Crystal & Symmetry & Method & Result \\
\hline
Ca2 Mn1 O3 & Immm & r2SCAN+U & log moment slope with log volume 0.10; hydrostatic bulk modulus 128 GPa \\
Ag1 S2 & Cc & r²SCAN & elastic constant (C11) 56.0 GPa; elastic constant (C12) 32.8 GPa; elastic constant (C13) 19.7 GPa; elastic constant (C22) 66.2 GPa; elastic constant (C23) 26.5 GPa; elastic constant (C33) 38.7 GPa \\